- Hf4CN3 (space group R-3m): PBE (remark: doubtful: it includes the strain energy of another functional's geometry) energy relative to the C2/m (form 1) structure 12.89 meV/atom
- AuSe (space group Fm-3m): LDA (remark: doubtful: it includes the strain energy of another functional's geometry) energy relative to the C2/m (form 1) structure 74.53 meV/atom
- α-BiI, C2/m (form 2) before relaxation: PBE+D3(BJ) energy relative to the C2/m (form 1) structure 0.040 meV/atom